DFT results

amorphous In-Ga-Zn oxide (In:Ga:Zn = 4:2:3), In atom (bonded to 5 O; 3.76 Å from the defect) at an O vacancy holding two H (charge +2; as one H on metal and a hydroxyl; the missing O was bonded to 4 In; nearest metals In at 2.1 Å, In at 2.3 Å, In at 2.6 Å, In at 2.6 Å and In at 3.3 Å) by LAK on r2SCAN geometries (remark: such values missed their lab check, which had only other elements; a learned potential made the glass) -> ¹¹⁵In quadrupole coupling C_Q (eQV_zz/h) -258 MHz
methylated amorphous SiO2 (a model of SiOCH), with 2.8 Si-CH3 and 1.4 OH per nm², tricarbonyl(2,3-dimethylbutadiene)ruthenium adsorbed on a full inhibitor layer of acetic acid (bound by AcOH + OH* → C2H3O2* + H2O; 0.7 per nm²), 1.45 nm² cell, gas at 10 Pa by transition-state theory on HSE06-D3(BJ)//r2SCAN+rVV10 (remark: not checked against measurements; one patch of a glass that a learned potential made; the slab may have a lower form; with estimated vibrations) -> log10 θ_mol,eq (fractional, non-reactive) at 250 °C -8.9
the reaction Pt(CH3)2(Cp)* → Pt(CH3)2* + (Cp)* on Si-terminated PtSi(011) (axes b < a < c) by harmonic transition-state theory on r2SCAN+rVV10//rev-vdW-DF2 (remark: the same calculation in rev-vdW-DF2 missed its lab check on barriers; a pose with a barely broken bond is lower; the barrier may be far too high, as the path may not begin at the reactant's lowest pose) -> log10 kb (s⁻¹ per site, unit coverages) at 300 °C 3.7
bare In₀.₅Ga₀.₅As(110), reaction PH3(g) → PH2* + H* (dissociative adsorption; PH2 goes to the Ga atom and H to the As atom) at two bonded surface atoms (bare Ga and bare As), surface cell area 1.46 nm² by r2SCAN+rVV10 (remark: not checked against measurements; one random arrangement of the alloy) -> precursor-state adsorption energy before reaction (negative = bound) -0.76 eV, product energy referenced to the separated reactants -0.51 eV
ruthenium aluminide (RuAl) in Pm3̄m, #221, point defect Alᵢ, one host Ru atom pushed out of its lattice position by r2SCAN + defect scattering theory (remark: not checked against measurements; may not be converged with the cell's size; less reliable, as a host atom has left its site; may depend on the cell's size) -> Δρ0/c in the dilute limit 21.6 μΩ cm per at.%
OH-terminated amorphous Al₂O₃ (7.2 OH nm⁻²), reaction O-H* + MoCp2H2 → O-MoH2(C5H5)* + CpH (MoCp2H2 = bis(cyclopentadienyl)dihydridomolybdenum) at a full inhibitor layer of acetylacetone (enol) (bound by Hacac + OH* → C5H7O2* + H2O; 3.6 per nm²), less one molecule per cell,, 1.11 nm² surface unit cell by optB88-vdW//r2SCAN+rVV10 (remark: not checked against measurements; one patch of a glass that a learned potential made; the slab has a lower form) -> E(adsorbed products) − E(separated reactants) 1.55 eV
freestanding (100)-oriented Hf₀.₅Zr₀.₅O₂ thin film 4 cation layers thick, cut from the ferroelectric orthorhombic Pca2_1 phase, clean slab, polar axis along c, alternating Hf/Zr layers, in-plane lattice constants optimized, areas and face polarity labels taken from the as-cut slab by r2SCAN+rVV10 (remark: not checked against measurements; the film left that phase as it relaxed, and what it became depends on the search) -> d_1,2 (cation layers numbered from the P+ surface) 2.452 angstrom, d_2,3 (cation layers numbered from the P+ surface) 2.766 angstrom, d_3,4 (cation layers numbered from the P+ surface) 2.452 angstrom
interstitial F in amorphous In-Ga-Zn oxide (In:Ga:Zn = 3:1:1), at a site where it rests at charge -1 as a fluoride ion, with F bonded to In at 2.20 Å, In at 2.26 Å, Fermi level at the conduction band minimum, against ½F2 by hybrid DFT (HSE06) (remark: a learned potential made the glass; not checked against measurements; one site in one model) -> E_form, charge state -1 -3.38 eV
Al(Me-amd)(CH3)2 adsorbed on Al/Co-terminated CoAl(110), Me-amd: N,N'-dimethylacetamidinate by rev-vdW-DF2 (remark: this method missed its lab check; a bond is so stretched that an adsorbate may be little more than its pieces) -> adsorption energy (negative values indicate binding) -1.98 eV, formation energy ΔEf with respect to solid aluminum and gaseous CH₄, NH₃ and H₂ 2.61 eV
gaseous SiMe2(tBu), name: (tert-butyl)dimethylsilicon by ωB97M-V//ωB97X-D3(BJ) -> contribution of silicon 3p atomic orbitals to the molecular orbital holding the excess electron in the relaxed anion 62 %, contribution of silicon 3s atomic orbitals to the molecular orbital holding the excess electron in the relaxed anion 18 %, contribution of carbon 2p atomic orbitals to the molecular orbital holding the excess electron in the relaxed anion 8 %, contribution of hydrogen 1s atomic orbitals to the molecular orbital holding the excess electron in the relaxed anion 7 %, rms radius of the added electron's orbital at the anion equilibrium geometry 1.9 angstrom
intermediate in the aqueous cleavage of the Si-O bond of Si(OSiH3)(OH)2-OSiH3 (a cluster model of SiO2) by NH2OH (by its O), 3 further explicit waters, etchant at 1 mol/L, associative path; at this point: adduct by B3LYP-D4/C-PCM -> silicon–oxygen separation along the bond to the leaving group 1.722 angstrom
a free-standing (001) film of 8 cation layers cut from polar orthorhombic (Pca21) HfO2, polar axis c, with 2 H2O taken up on each face and 1 × (H⁺ taken off on the positive face and H⁺ added on the negative face) per 26 Å² cell by one-shot HSE06 on r2SCAN+rVV10 orbitals and geometries (remark: not checked against measurements) -> E_surf (mean of both faces, relative to the crystal and free H2O at 0 K) -0.09 J m⁻², E_rel w.r.t. monoclinic P21/c bulk and H₂O(g) at 0 K 53.2 meV per cation, E_rel of the parent crystal (reference: bulk monoclinic P21/c) 71.9 meV per cation
gaseous HfF(NH3)⁻, triplet, anion of: amminefluorohafnium by B2GP-PLYP-D3(BJ)//ωB97X-D3(BJ) (remark: the singlet is spin-contaminated, so the true gap is probably about twice this; a ground state's spin is unsure; more diffuse functions might bind the anion more) -> triplet-to-singlet electronic energy change 0.03 eV
Mo(110) with adsorbed SiH₃F by RPBE//rev-vdW-DF2 (remark: the same calculation in rev-vdW-DF2 missed its lab check) -> adsorption energy (negative values indicate binding) -1.87 eV, energy of formation from HF(g), SiH₄(g) and H₂(g) -2.84 eV
bare β-Si₃N₄(101̄0) slab, etch step *NH + HBr(g) → Br (on 1 Si) + *NH-H (HBr splitting its H-Br bond; once the site has reacted with 1 HBr), 1.32 nm² supercell by r2SCAN+rVV10 (remark: not checked against measurements) -> adsorption energy of the pre-reaction complex (negative if exothermic) -0.47 eV
oxygen interstitial (O_i) in amorphous In-Ga oxide with In:Ga = 1:2, site where the 0 charge state forms a peroxide anion, each O coordinated to two Ga, at 1.88 and 2.12 Å for one O and 2.00 and 2.01 Å for the other by HISS (remark: a learned potential made the glass; not checked against measurements, and a related check on crystals missed; a single hole may be bound too weakly; one site in one model; includes a lasting rearrangement of the glass) -> effective U parameter (correlation energy) -0.10 eV
the reaction cyclo[CCCH2CH2CH(O)CHCH2CH2]* → cyclo[CCCH2CH2CCH(O)CH2CH2]* + H* on Ir(211) by r2SCAN+rVV10//rev-vdW-DF2 (remark: not checked against measurements) -> reaction energy for separately adsorbed reactants and products -0.16 eV
polar orthorhombic HfO₂ (space group 29) with a cation-site Ce fraction of 3.12%, stress-free, one Hf₃₁CeO₆₄ SQS, monodomain, 1 = long axis, 3 = polarization direction with fluorite as the nonpolar reference by r2SCAN+rVV10 -> clamped-ion term e33^(0) 0.63 C/m2, e33 (internal-strain contribution) -2.08 C/m2, clamped-ion elastic stiffness constant c33 450 GPa
WCl(NH₂)⁻ + Cl dissociation channel of isolated WCl₂(NH₂)⁻ by ωB97M-V//ωB97X-D3(BJ) (remark: not checked against measurements; a ground state's spin is unsure) -> energy change on dissociation at 0 K 4.29 eV
gaseous SiCl2(NCMe)⁻, doublet, in loosely held pieces, anion of: (acetonitrile)dichlorosilicon by ωB97X-D3(BJ) -> shortest silicon–chlorine distance 2.211 angstrom, silicon–nitrogen distance 6.221 angstrom
gallium nitride (GaN), point defect Sb_Ga, charge +1, spin 1/2, about C3v symmetry, nucleus: Ga with 4 N at 1.95 Å, 3.05 Å from the atom with the most spin by DD-PBE0 on HSE06 geometries -> ⁶⁹Ga quadrupole coupling constant 1.56 MHz, Voronoi spin population of the atom 0.002 electrons
gas-phase oxidative addition Rh(C2H4)(acac) + NH3 → RhH(C2H4)(acac)(NH2), acac: acetylacetonate by PW6B95-D3(BJ)//ωB97X-D3(BJ) (remark: the same calculation in ωB97M-V missed its lab check on activation energies) -> singlet TS enthalpy relative to isolated reactants (T = 298 K) 11.4 kJ mol⁻¹
tungsten (W), He diffusing interstitially, path: the lowest for long-range travel by DFT-PBEsol (remark: this method missed its lab check) -> activation volume for migration (positive when the barrier increases with pressure) 0.3 Å3, minimum ∂Em/∂ε_biax over orientations, (110) plane, tensile strain positive -40 meV/%, biaxial strain sensitivity of the activation energy for migration, (110) plane, tension positive, signed maximum over orientations 9 meV/%, lower limit over orientations of the slope of hopping barrier versus tensile strain, uniaxial loading along [100] -16 meV/%, (∂Em/∂ε)_max over orientations, uniaxial stress along [100], tension positive 4 meV/%
InGaZnO₄ (amorphous, low density, 5.53 g/cm³), O atom (bonded to 1 Ga and 2 Zn; 3.75 Å from the defect) at interstitial H (charge +1; as a hydroxyl; nearest metals Zn at 2.4 Å, Ga at 2.6 Å, Ga at 2.6 Å, In at 3.1 Å and Zn at 3.2 Å) by HSE06 on r2SCAN geometries (remark: such values missed their lab check; a learned potential made the glass) -> ¹⁷O quadrupole coupling constant (C_Q) -3.96 MHz